Relaxed structures from a DFT study of interstitial C near the interface of amorphous Al2O3 on amorphous InGaZn4O7

They can include metastable forms and reference structures, such as a clean host or a free molecule. Learned potentials proposed many of the starting structures, and made any amorphous part.

A periodic cell (Al52CGa11In11O155Zn44, charge +2), relaxed in r2SCAN:
274
Lattice="11 0 0 0 11 0 0 0 25.5228" pbc="T T T"
Al 3.64 1.353 0.066
Zn 3.646 4.427 0.124
O 8.583 7.736 0.114
O 5.648 4.099 0.16
Zn 0.556 1.321 0.279
Al 10.637 4.579 0.335
Zn 5.08 8.598 0.345
Zn 2.168 6.959 0.415
Ga 6.655 0.508 0.503
O 7.118 9.767 0.521
Zn 10.494 7.875 0.585
In 7.54 5.762 0.681
O 3.216 8.814 0.798
Zn 8.629 2.258 1.434
O 6 7.189 1.357
O 2.991 5.618 1.456
O 4.015 1.881 1.708
O 10.416 1.526 1.85
O 6.894 1.339 2.119
O 7.799 3.934 2.076
O 10.842 4.463 2.122
O 0.879 7.575 2.112
In 7.757 8.439 2.084
In 5.753 3.19 2.319
Zn 4.476 6.529 2.396
O 8.62 6.549 2.495
Zn 1.353 5.657 2.615
Zn 2.389 8.899 2.678
Zn 10.777 10.857 2.834
O 9.568 9.327 2.921
O 1.716 10.697 2.9
Ga 3.076 0.959 3.059
Zn 0.334 2.762 3.174
O 4.893 4.878 3.316
In 8.963 4.816 3.641
Zn 10.534 7.712 3.61
O 3.814 7.903 3.635
O 6.961 9.566 3.613
O 2.178 2.441 3.784
O 4.415 10.984 3.836
Zn 6.318 0.611 3.863
O 5.523 2.513 4.39
O 1.976 5.452 4.46
Zn 5.298 8.936 4.463
Ga 8.647 9.996 4.573
O 10.213 3.344 4.708
In 3.446 3.833 4.681
O 10.289 0.139 4.788
Zn 5.751 5.745 4.843
O 0.954 8.376 4.889
O 9.998 6.274 4.995
Zn 2.629 7.291 5.1
O 7.681 0.411 5.347
O 7.586 5.025 5.282
Zn 0.942 10.292 5.409
O 6.353 7.384 5.575
Zn 4.307 0.502 5.718
O 8.956 8.594 5.722
In 0.4 4.794 5.755
Zn 9.443 1.564 5.907
Ga 8.125 6.856 5.913
O 4.667 4.655 6.102
O 2.456 0.23 6.206
In 6.471 3.234 6.193
O 5.095 9.752 6.216
In 10.74 7.897 6.647
O 1.868 3.57 6.67
O 3.284 7.73 6.85
Zn 6.673 10.794 6.926
O 5.417 1.451 7.041
Zn 1.56 1.651 7.051
O 8.217 2.45 7.141
Zn 5.384 8.156 7.269
O 0.606 6.125 7.44
O 0.749 9.513 7.434
Zn 2.851 9.589 7.429
O 10.732 1.481 7.581
O 8.799 6.915 7.717
Zn 4.701 5.105 7.989
O 6.267 4.023 8.22
Zn 2.382 6.774 8.227
O 6.793 9.598 8.439
Zn 9.719 2.853 8.54
Ga 1.99 3.835 8.535
O 5.613 6.747 8.545
Zn 4.255 1.177 8.572
Zn 0.047 10.85 8.646
Zn 7.012 2.325 8.788
O 2.597 2.127 8.919
Zn 7.302 5.611 8.881
Zn 10.26 5.698 8.945
O 3.876 10.293 8.934
O 3.138 5.116 9.144
In 8.387 8.499 9.194
O 8.804 4.463 9.338
O 0.413 3.988 9.439
O 9.542 10.147 9.73
O 2.364 7.734 9.84
O 5.695 1.393 9.937
O 8.583 2.03 10.068
Zn 5.719 10.225 10.076
O 10.412 7.156 10.216
O 1.185 10.976 10.246
O 7.528 7.058 10.432
Zn 5.521 7.291 10.397
In 2.858 9.608 10.696
Ga 8.579 0.38 10.861
In 2.145 1.704 10.99
Ga 1.06 7.261 11.012
Ga 8.426 3.673 11.098
Zn 3.459 5.13 11.207
O 6.602 3.918 11.338
O 4.775 8.849 11.267
Ga 5.409 2.485 11.371
Zn 0.399 4.378 11.399
Zn 10.825 10.023 11.416
O 7.191 10.355 11.356
O 3.712 3.21 11.601
Zn 8.982 6.924 11.735
O 3.46 0.313 11.841
O 9.597 4.948 11.85
O 4.924 6.154 11.939
O 1.677 5.777 12.035
O 1.177 8.792 12.019
O 9.789 0.406 12.246
O 0.728 2.644 12.204
Zn 6.47 5.343 12.746
O 9.356 8.593 12.687
O 8.431 2.612 12.823
Zn 4.709 7.843 12.992
Zn 7.72 9.56 13.024
O 5.599 1.642 13.114
Ga 10.166 1.986 13.183
Al 4.1 0.513 13.44
Zn 0.001 8.523 13.649
O 7.979 6.214 13.676
Zn 9.65 5.277 13.813
Zn 4.242 3.292 13.919
O 2.995 7.493 13.897
Ga 7.064 2.488 14.032
Al 1.961 6.063 13.986
Zn 1.568 2.646 14.151
O 2.653 4.43 14.239
O 6.304 8.283 14.168
O 3.192 1.639 14.349
O 6.14 4.124 14.303
O 0.205 6.63 14.267
O 4.191 9.945 14.348
O 10.428 3.664 14.374
O 0.173 1.251 14.519
O 7.154 10.626 14.585
O 1.224 9.575 14.745
Al 7.569 7.317 15.009
Al 2.825 8.868 14.973
Al 5.754 9.744 15.258
Al 0.355 10.886 15.516
O 7.735 1.944 15.666
Al 8.114 0.244 15.882
O 9.664 10.418 15.902
O 4.506 3.291 16.046
Al 5.842 4.776 16.034
O 4.339 5.735 16.035
O 9.022 7.779 15.952
Al 10.651 3.677 16.093
Al 2.929 4.429 16.12
O 1.804 5.985 16.072
Al 0.16 6.69 16.106
O 1.41 3.186 16.256
O 6.892 6.391 16.369
O 5.212 0.171 16.532
O 10.028 5.348 16.518
O 3.082 8.341 16.634
O 6.37 8.963 16.74
Al 4.717 1.819 16.955
O 7.346 4.169 16.973
O 0.334 8.243 17.03
Al 9.727 9.004 16.979
O 1.021 0.202 17.073
O 9.789 2.697 17.24
Al 1.498 1.809 17.408
Al 8.419 5.51 17.401
Al 3.402 6.545 17.36
Al 7.79 2.51 17.463
O 7.618 0.267 17.635
O 3.206 1.605 17.893
O 3.06 4.678 17.928
Al 6.392 7.551 17.871
Al 1.877 8.733 17.971
Al 6.01 10.354 17.965
O 5.978 2.431 18.089
O 4.953 6.659 18.472
O 9.338 9.66 18.577
O 7.747 6.626 18.747
O 2.332 7.148 18.721
O 0.962 2.716 18.838
O 2.983 9.868 18.873
O 9.18 4.624 19.023
Al 10.074 3.028 19.065
C 10.485 6.616 19.121
O 6.002 8.936 19.093
Al 8.647 0.342 19.168
O 8.488 2.107 19.155
Al 2.373 3.802 19.235
Al 3.464 0.507 19.256
O 5.212 0.34 19.363
O 0.833 8.969 19.61
Al 5.59 2.999 19.685
O 6.341 4.61 20.04
Al 7.974 5.367 20.048
Al 10.341 9.65 20.008
O 3.783 2.972 20.097
O 1.296 4.997 20.079
Al 5.205 5.969 20.063
O 10.312 0.397 20.221
O 10.361 6.906 20.22
Al 2.269 6.512 20.338
Al 5.054 8.715 20.541
Al 2.125 9.664 20.504
O 7.663 10.864 20.57
O 2.522 0.368 20.793
O 3.709 5.574 20.808
O 10.5 3.032 20.906
Al 6.067 0.428 20.986
O 3.267 8.388 21.059
O 5.793 2.148 21.224
O 5.828 7.222 21.17
O 9.403 9.102 21.366
Al 0.632 4.223 21.494
Al 10.653 1.444 21.654
O 8.541 5.801 21.707
O 5.202 10.033 21.668
Al 4.108 2.664 21.914
O 1.832 6.611 22.101
Al 9.063 7.51 22.087
O 2.246 3.656 22.17
Al 8.393 10.473 22.186
O 1.014 9.913 22.306
O 9.182 1.126 22.523
Al 2.284 0.324 22.613
Al 3.344 5.321 22.632
O 3.877 1.161 22.847
Al 2.964 8.043 22.848
O 0.986 1.563 22.907
O 4.706 4.082 22.878
O 10.746 4.86 22.907
O 7.641 8.069 22.911
O 6.808 0.339 22.975
Al 6.006 7.282 23.042
O 7.589 3.469 23.225
O 4.238 6.845 23.233
O 10.448 7.532 23.18
Al 8.866 4.797 23.265
Al 5.035 10.559 23.425
Al 7.867 1.732 23.498
Al 10.761 9.284 23.513
O 3.251 9.814 23.533
Al 0.783 6.341 23.646
O 9.082 9.913 23.788
Al 1.68 3.262 23.889
Al 6.097 4.264 23.947
O 6.763 5.884 23.95
O 2.254 5.111 24.12
O 5.774 8.876 24.088
O 1.878 7.85 24.238
Al 7.77 8.915 24.536
O 3.081 2.792 24.84
O 5.045 0.389 25.105
O 0.391 3.151 25.127
O 9.047 4.762 25.063
Al 2.151 9.578 25.085
O 7.933 1.583 25.227
O 0.332 9.534 25.198
O 2.182 0.357 25.449
O 0.288 6.152 25.405

A periodic cell (Al52CGa11In11O155Zn44, charge +2), relaxed in r2SCAN:
274
Lattice="11 0 0 0 11 0 0 0 25.5228" pbc="T T T"
Al 3.651 1.349 0.051
O 5.682 4.173 0.146
Zn 3.665 4.447 0.123
O 8.579 7.715 0.109
Zn 0.562 1.32 0.269
Al 10.639 4.586 0.33
Zn 5.098 8.606 0.335
Zn 2.173 6.958 0.423
Ga 6.668 0.496 0.51
O 7.106 9.747 0.527
Zn 10.499 7.89 0.555
In 7.537 5.734 0.725
O 3.233 8.825 0.794
O 6.003 7.178 1.348
Zn 8.638 2.253 1.446
O 2.995 5.618 1.466
O 4.03 1.876 1.698
O 10.427 1.523 1.847
O 6.898 1.329 2.127
O 7.798 3.916 2.106
O 10.841 4.469 2.123
O 0.884 7.583 2.107
In 7.761 8.431 2.081
In 5.756 3.177 2.337
Zn 4.483 6.529 2.396
O 8.605 6.542 2.516
Zn 1.352 5.661 2.616
Zn 2.402 8.905 2.666
Zn 10.785 10.854 2.834
O 9.571 9.325 2.921
O 1.724 10.702 2.871
Ga 3.082 0.96 3.05
Zn 0.341 2.766 3.167
O 4.902 4.875 3.317
Zn 10.544 7.713 3.607
O 3.818 7.902 3.635
O 6.964 9.557 3.616
In 8.97 4.81 3.657
O 2.187 2.444 3.775
O 4.414 10.982 3.836
Zn 6.32 0.597 3.866
O 5.516 2.505 4.401
O 1.979 5.453 4.461
Zn 5.3 8.932 4.466
Ga 8.649 9.99 4.573
O 10.223 3.34 4.711
In 3.448 3.834 4.682
O 10.291 0.137 4.787
Zn 5.756 5.743 4.845
O 0.956 8.379 4.892
O 10.006 6.274 4.998
Zn 2.631 7.294 5.098
O 7.683 0.405 5.349
O 7.59 5.023 5.293
Zn 0.938 10.291 5.422
O 6.353 7.383 5.579
Zn 4.308 0.506 5.716
O 8.958 8.592 5.726
In 0.406 4.794 5.758
Zn 9.444 1.561 5.908
Ga 8.126 6.856 5.918
O 4.669 4.656 6.103
O 2.457 0.232 6.207
In 6.47 3.232 6.199
O 5.09 9.752 6.217
In 10.742 7.893 6.648
O 1.873 3.569 6.674
O 3.284 7.727 6.852
Zn 6.67 10.792 6.926
O 5.417 1.448 7.047
Zn 1.561 1.651 7.056
O 8.216 2.445 7.143
Zn 5.386 8.155 7.272
O 0.607 6.122 7.445
O 0.751 9.511 7.436
Zn 2.859 9.589 7.425
O 10.732 1.48 7.582
O 8.799 6.913 7.722
Zn 4.699 5.104 7.99
O 6.263 4.02 8.225
Zn 2.382 6.776 8.231
O 6.789 9.592 8.438
Zn 9.716 2.851 8.541
Ga 1.988 3.835 8.539
O 5.611 6.745 8.548
Zn 4.251 1.178 8.576
Zn 0.045 10.848 8.647
Zn 7.008 2.321 8.791
O 2.594 2.128 8.926
Zn 7.299 5.609 8.884
Zn 10.257 5.697 8.947
O 3.874 10.293 8.937
O 3.137 5.116 9.148
In 8.384 8.496 9.197
O 8.802 4.46 9.34
O 0.411 3.986 9.441
O 9.539 10.145 9.729
O 2.358 7.735 9.844
O 5.691 1.391 9.941
O 8.579 2.028 10.072
Zn 5.713 10.221 10.074
O 10.409 7.153 10.221
O 1.179 10.978 10.249
O 7.524 7.055 10.435
Zn 5.517 7.29 10.4
In 2.853 9.609 10.697
Ga 8.574 0.376 10.86
In 2.137 1.705 10.997
Ga 1.056 7.262 11.018
Ga 8.422 3.67 11.1
Zn 3.454 5.129 11.211
O 6.598 3.915 11.34
O 4.769 8.848 11.268
Ga 5.406 2.482 11.376
Zn 0.395 4.378 11.4
Zn 10.82 10.024 11.417
O 7.187 10.347 11.351
O 3.709 3.209 11.61
Zn 8.979 6.922 11.737
O 3.453 0.314 11.841
O 9.592 4.944 11.851
O 4.92 6.152 11.941
O 1.672 5.777 12.038
O 1.172 8.795 12.024
O 9.781 0.406 12.245
O 0.719 2.647 12.21
Zn 6.467 5.341 12.747
O 9.35 8.594 12.684
O 8.426 2.616 12.834
Zn 4.698 7.84 12.993
Zn 7.709 9.552 13.02
O 5.595 1.633 13.117
Ga 10.159 1.984 13.187
Al 4.093 0.511 13.441
O 7.976 6.214 13.68
Zn 10.991 8.529 13.65
Zn 9.639 5.268 13.81
Zn 4.231 3.291 13.915
O 2.985 7.493 13.9
Ga 7.056 2.481 14.04
Al 1.952 6.061 13.992
Zn 1.558 2.645 14.161
O 2.642 4.426 14.241
O 6.3 8.277 14.161
O 3.184 1.637 14.35
O 6.128 4.118 14.298
O 0.192 6.633 14.262
O 4.18 9.94 14.346
O 10.42 3.67 14.396
O 0.169 1.245 14.515
O 7.151 10.616 14.585
O 1.208 9.566 14.767
Al 7.568 7.319 15.013
Al 2.816 8.866 14.979
Al 5.746 9.737 15.249
Al 0.347 10.891 15.527
O 7.72 1.929 15.677
Al 8.102 0.23 15.889
O 9.659 10.421 15.923
O 4.495 3.289 16.048
Al 5.83 4.774 16.024
O 4.328 5.732 16.029
O 9.02 7.795 15.956
Al 10.649 3.693 16.114
Al 2.919 4.427 16.123
O 1.792 5.987 16.063
Al 0.151 6.7 16.093
O 1.405 3.188 16.262
O 6.889 6.387 16.367
O 5.203 0.165 16.525
O 10.035 5.368 16.564
O 3.074 8.338 16.64
O 6.345 8.947 16.73
Al 4.707 1.813 16.951
O 7.327 4.161 16.95
Al 9.725 9.009 17.002
O 1.001 0.213 17.084
O 0.321 8.225 17.068
O 9.78 2.697 17.24
Al 1.488 1.816 17.422
Al 8.405 5.482 17.419
Al 3.404 6.54 17.362
Al 7.786 2.517 17.462
O 7.609 0.217 17.639
O 3.198 1.598 17.893
O 3.045 4.68 17.931
Al 6.388 7.539 17.862
Al 1.875 8.711 17.984
Al 5.994 10.339 17.954
O 5.971 2.417 18.087
O 4.955 6.644 18.458
O 9.368 9.659 18.619
O 7.737 6.619 18.748
O 2.354 7.147 18.73
O 0.951 2.729 18.845
O 2.925 9.877 18.884
O 9.117 4.577 18.999
O 8.469 2.084 19.145
Al 10.052 3.02 19.075
O 10.592 6.648 19.06
O 5.999 8.925 19.085
Al 8.632 0.33 19.167
Al 3.45 0.504 19.259
Al 2.355 3.817 19.25
O 5.198 0.316 19.358
Al 5.571 2.995 19.677
O 0.826 8.912 19.702
O 6.324 4.598 20.037
Al 7.958 5.342 20.039
C 10.204 7.059 20.026
Al 10.384 9.732 20.043
O 3.769 2.973 20.098
O 1.294 5.01 20.111
Al 5.204 5.965 20.051
O 10.346 0.467 20.197
Al 2.281 6.513 20.345
Al 5.073 8.715 20.544
Al 2.134 9.661 20.55
O 7.672 10.851 20.585
O 2.545 0.37 20.812
O 3.718 5.572 20.808
O 10.483 3.061 20.914
Al 6.071 0.425 20.972
O 5.847 7.216 21.146
O 3.298 8.39 21.067
O 5.781 2.138 21.21
Al 0.615 4.242 21.52
O 9.505 9.23 21.461
Al 10.652 1.478 21.663
O 8.566 5.811 21.662
O 5.228 10.031 21.674
Al 4.107 2.66 21.913
Al 9.128 7.54 21.987
O 1.857 6.624 22.108
O 2.245 3.667 22.181
Al 8.379 10.492 22.23
O 1.056 9.931 22.319
O 9.19 1.131 22.535
Al 2.292 0.339 22.632
Al 3.356 5.318 22.633
O 7.693 8.095 22.839
O 3.885 1.167 22.868
O 0.99 1.579 22.909
O 4.713 4.077 22.874
O 10.733 4.899 22.924
Al 3.011 8.031 22.862
O 6.811 0.358 22.988
Al 6.065 7.276 22.996
O 7.591 3.466 23.223
O 4.291 6.827 23.23
O 10.467 7.549 23.151
Al 8.781 4.884 23.296
Al 5.057 10.559 23.426
Al 7.881 1.745 23.515
Al 10.735 9.313 23.473
O 3.295 9.797 23.537
Al 0.787 6.356 23.645
O 6.881 5.856 23.841
O 9.064 9.942 23.843
Al 1.697 3.278 23.902
Al 6.111 4.271 23.925
O 2.272 5.121 24.127
O 5.828 8.848 24.075
O 1.915 7.839 24.245
Al 7.776 8.894 24.526
O 3.103 2.805 24.85
O 5.057 0.373 25.111
O 0.407 3.16 25.136
O 9.036 4.759 25.091
Al 2.162 9.569 25.066
O 7.935 1.589 25.243
O 0.341 9.527 25.162
O 2.187 0.36 25.405
O 0.289 6.162 25.402

A periodic cell (Al52CGa11In11O155Zn44, charge +2), relaxed in r2SCAN:
274
Lattice="11 0 0 0 11 0 0 0 25.5228" pbc="T T T"
Zn 3.629 4.419 0.044
Al 3.631 1.326 0.081
O 5.579 3.969 0.195
O 8.544 7.692 0.181
Zn 0.573 1.275 0.392
Al 10.666 4.582 0.402
Zn 2.184 7.022 0.414
Zn 10.494 7.836 0.4
Zn 5.066 8.604 0.398
Ga 6.625 0.455 0.527
O 6.953 9.674 0.593
In 7.522 5.753 0.705
O 3.176 8.842 0.758
O 2.977 5.601 1.385
O 5.987 7.158 1.421
Zn 8.589 2.269 1.46
O 3.956 1.853 1.724
O 10.38 1.532 1.913
O 6.843 1.329 2.131
O 7.744 3.939 2.114
O 0.856 7.572 2.062
In 7.728 8.409 2.142
O 10.82 4.495 2.192
In 5.689 3.165 2.317
Zn 4.44 6.491 2.384
Zn 1.364 5.675 2.591
O 8.659 6.562 2.571
Zn 2.33 8.903 2.633
Zn 10.704 10.858 2.863
O 9.515 9.332 2.981
O 1.658 10.696 2.958
Ga 3.039 0.945 3.082
Zn 0.314 2.778 3.208
O 4.846 4.854 3.329
Zn 10.477 7.658 3.516
O 3.769 7.896 3.59
In 8.94 4.801 3.667
O 6.932 9.548 3.667
Zn 6.312 0.566 3.843
O 2.15 2.437 3.803
O 4.395 10.945 3.805
O 5.435 2.467 4.419
Zn 5.215 8.959 4.433
O 1.936 5.456 4.453
Ga 8.626 9.987 4.628
In 3.404 3.838 4.694
O 10.27 0.139 4.827
O 10.198 3.36 4.752
Zn 5.732 5.753 4.827
O 0.935 8.392 4.801
O 9.946 6.311 5.043
Zn 2.6 7.286 5.059
O 7.551 5.002 5.288
Zn 1.009 10.336 5.294
O 7.65 0.42 5.357
O 6.356 7.384 5.559
Zn 4.357 0.618 5.657
In 0.367 4.838 5.781
O 8.912 8.634 5.847
Zn 9.443 1.576 5.909
Ga 8.126 6.851 5.932
O 2.488 0.328 6.109
O 4.652 4.66 6.089
In 6.451 3.241 6.177
O 5.004 9.762 6.204
In 10.774 7.984 6.566
O 1.85 3.62 6.686
O 3.283 7.699 6.803
Zn 6.631 10.774 6.909
Zn 1.573 1.687 7.025
O 5.429 1.458 7.068
O 8.221 2.47 7.132
Zn 5.409 8.139 7.231
Zn 2.981 9.632 7.23
O 0.544 6.216 7.439
O 0.844 9.562 7.357
O 10.751 1.511 7.582
O 8.693 6.845 7.759
Zn 4.667 5.111 7.96
O 6.226 4.011 8.217
Zn 2.333 6.838 8.199
O 6.782 9.554 8.391
Zn 9.742 2.881 8.517
O 5.59 6.737 8.525
Zn 4.225 1.222 8.588
Ga 1.973 3.849 8.558
Zn 0.122 10.86 8.579
Zn 7.012 2.306 8.722
Zn 7.278 5.605 8.808
O 3.877 10.307 8.826
Zn 10.194 5.765 8.931
O 2.565 2.149 8.958
O 3.096 5.189 9.102
In 8.349 8.449 9.213
O 8.776 4.447 9.294
O 0.379 4.093 9.404
O 9.578 10.12 9.624
O 2.138 7.81 9.801
O 5.756 1.365 9.897
Zn 5.65 10.188 9.992
O 8.611 2.009 10.082
O 1.201 0.032 10.257
O 10.223 7.172 10.323
Zn 5.522 7.223 10.388
O 7.487 7.031 10.473
In 2.845 9.618 10.54
Ga 8.513 0.292 10.665
Ga 8.401 3.683 11.005
Ga 0.908 7.305 11.026
In 2.187 1.745 11.14
Zn 3.432 5.179 11.107
O 4.708 8.789 11.145
O 7.204 10.187 11.2
Ga 5.4 2.473 11.305
O 6.606 3.873 11.331
Zn 10.864 10.116 11.31
O 3.738 3.277 11.441
Zn 0.335 4.396 11.378
O 3.666 0.292 11.55
O 9.531 4.894 11.844
Zn 8.833 6.86 11.879
O 0.474 2.586 12.035
O 1.637 5.814 11.964
O 4.868 6.139 11.959
O 0.936 8.787 12.092
O 9.543 0.164 12.235
Zn 6.29 5.178 12.777
Zn 4.789 7.917 12.929
Ga 10.076 1.757 13.002
O 8.456 2.674 13.008
Zn 7.679 9.784 13.006
O 5.553 1.651 13.075
Al 4.046 0.591 13.221
O 8.973 8.33 13.379
O 2.813 1.753 13.566
O 7.842 6.033 13.609
Zn 9.168 4.677 13.765
Al 2.049 6.173 13.79
O 3.057 7.633 13.787
Zn 10.883 8.553 13.779
Zn 4.136 3.267 13.903
O 6.311 8.472 14.067
Ga 7.035 2.245 14.157
Zn 1.332 2.844 14.179
O 2.658 4.557 14.229
O 4.196 10.158 14.223
O 6.149 3.948 14.389
O 0.508 6.812 14.429
O 10.984 1.339 14.471
O 10.637 3.944 14.539
O 7.131 10.858 14.598
Al 7.768 7.521 14.66
O 1.18 9.768 14.702
Al 2.808 9.082 14.775
Al 5.699 9.864 15.247
Al 0.312 0.055 15.545
O 7.896 1.943 15.809
O 4.132 2.891 15.859
Al 6.145 4.95 15.919
O 9.677 10.363 15.948
Al 8.12 0.207 16.03
O 6.907 6.574 16.041
Al 3.004 4.342 16.138
O 9.019 7.697 16.092
O 4.498 5.45 16.154
Al 0.531 6.713 16.199
O 1.466 3.299 16.313
Al 10.777 3.919 16.259
O 2.109 6.016 16.367
O 3.298 8.814 16.399
O 5.298 0.225 16.576
O 10.28 5.567 16.733
O 6.398 9.021 16.671
O 7.671 4.409 16.812
Al 8.528 6.039 16.931
O 0.892 0.605 17.044
Al 9.841 8.956 17.018
Al 4.775 1.844 17.06
O 0.497 8.3 17.066
Al 8.039 2.753 17.433
O 9.913 2.954 17.401
Al 1.638 2.047 17.571
Al 3.552 6.218 17.57
Al 6.426 7.57 17.747
Al 2.158 8.806 17.679
O 7.731 0.055 17.77
O 3.299 1.609 18.039
O 6.176 2.577 17.987
Al 6.079 10.314 17.965
O 3.167 4.517 18.094
O 5.147 6.517 18.397
O 7.844 6.641 18.458
O 2.659 7.393 18.601
O 9.518 9.494 18.667
O 2.328 10.137 18.809
O 1.131 2.943 19.04
O 5.949 8.863 19.039
O 8.625 2.037 19.123
Al 8.892 0.212 19.226
Al 10.257 2.881 19.225
Al 3.444 0.425 19.313
O 5.208 0.251 19.359
O 9.764 4.804 19.436
O 0.552 6.176 19.452
Al 6.025 3.026 19.678
Al 2.799 3.918 19.704
O 6.669 4.678 19.986
C 10.934 5.265 20.004
Al 5.328 5.873 20.017
O 10.645 0.317 20.148
Al 8.241 5.758 20.063
Al 10.015 8.676 20.127
O 4.248 2.941 20.169
O 0.761 8.628 20.235
Al 1.187 10.349 20.227
Al 2.029 7.284 20.253
O 3.695 5.514 20.511
O 9.201 7.213 20.454
Al 5.092 8.603 20.552
O 7.839 10.748 20.601
O 2.461 0.488 20.803
Al 6.21 0.292 20.906
O 10.465 2.76 21.039
O 3.368 8.364 20.982
O 5.932 7.118 21.137
O 6.242 2.044 21.162
O 2.171 3.931 21.468
Al 0.435 4.103 21.523
O 5.354 9.935 21.653
Al 10.821 1.197 21.84
O 9.598 9.256 21.753
Al 4.634 2.536 21.873
O 8.501 5.568 21.995
O 1.833 6.626 21.972
Al 9.039 7.32 22.213
Al 3.279 5.28 22.315
Al 8.398 10.448 22.327
O 0.744 10.502 22.433
Al 2.396 0.427 22.602
O 9.264 1.049 22.649
O 4.101 1.106 22.73
Al 3.034 8.01 22.727
O 4.758 4.037 22.791
O 1.226 1.86 22.93
O 6.842 0.286 23.028
Al 5.991 7.189 23.049
O 7.626 7.981 22.986
O 10.798 4.654 23.075
O 4.234 6.736 23.061
O 10.484 7.48 23.251
O 7.559 3.373 23.409
Al 8.942 4.586 23.372
Al 10.593 9.351 23.409
O 3.196 9.849 23.416
Al 5.081 10.512 23.387
Al 7.906 1.65 23.584
Al 0.856 6.309 23.589
O 2.265 4.965 23.864
Al 1.631 3.252 23.993
Al 6.06 4.23 24.007
O 8.947 9.906 24.003
O 5.697 8.809 24.086
O 6.598 5.878 24.153
O 1.987 7.792 24.161
Al 7.679 8.836 24.596
O 3.12 2.752 24.79
Al 2.13 9.557 24.969
O 5.026 0.358 25.095
O 0.331 9.464 25.083
O 9.066 4.716 25.165
O 7.976 1.466 25.309
O 0.456 3.128 25.317
O 2.166 0.334 25.427
O 0.394 6.093 25.381
